| crystal | space group | system | theory | remark | energy of formation [eV] |
|---|---|---|---|---|---|
| Ti3Fe8Al | R3m | neutral Ti vacancy (next to 1 Al, 12 Fe and 3 Ti), 36-atom cell, from the pure elements | r2SCAN meta-GGA | doubtful: it includes the strain energy of another functional's geometry | 3.70 |
| Ge3BiGaTe6 | Cm | neutral Te vacancy (site 2 of 6), 33-atom cell, from the pure elements | HSE06 hybrid DFT | doubtful: it includes the strain energy of another functional's geometry | 0.90 |
| LuSBr | #59 | neutral H(i) center, 24-atom cell, chemical potentials of the pure elements | rVV10 | - | 2.10 |
| W2TiSi2C5 | #156 | neutral V(Si) center (site 2 of 2), 40-atom cell, chemical potentials of the pure elements | r2SCAN meta-GGA | - | 3.39 |
| Zr2Ti6Si7Ge | #8 | neutral Zr(Ti) center (site 3 of 5), 32-atom cell, chemical potentials of the pure elements | MACE-MPA-0 (machine-learned potential) | - | -0.30 |
| Ba6RhSb2 | #157 | neutral C(i) center, 27-atom cell, chemical potentials of the pure elements | SOGGA | doubtful: it includes the strain energy of another functional's geometry | 0.69 |
| MgZn5SSe5 | #8 | neutral V(Se) center (site 5 of 5), 36-atom cell, chemical potentials of the pure elements | r2SCAN meta-GGA | - | 4.01 |
| Ni3AgAl4 | #123 | neutral V(Ni) center (site 2 of 2), 32-atom cell, chemical potentials of the pure elements | r²SCAN+rVV10 | - | 1.22 |